Computed values

A neutral P atom on C's site in H-covered diamond(111) (lateral cell size 0.88 nm²) was studied in r²SCAN+rVV10 (remark: a carrier lies partly on the slab's underside; a state is metallic, and so sensitive to the k-mesh; charges from the smooth valence density), where its Bader charge of the P atom (in the second atomic layer) equals 2.86 e, its Bader charge of the P atom (in the third atomic layer) equals 2.90 e, its Bader charge of the P atom (in the fourth atomic layer) equals 2.96 e and its Bader charge of the P atom (in the eighth atomic layer) equals 2.98 e.